Simulation summary

| Compound | Space group | Method | Lattice parameter a [Å] | b-axis lattice constant [Å] | c [Å] | Crystallographic density Dx [g/cm3] | Average nearest-neighbor distance ⟨dNN⟩ [Å] | d_min(Se–first shell) [Å] |
|---|---|---|---|---|---|---|---|---|
| Sr2CaSe3 | Cmcm | HSE06 | 12.74 | 7.356 | 7.555 | 4.241 | 3.064 | 3.030 |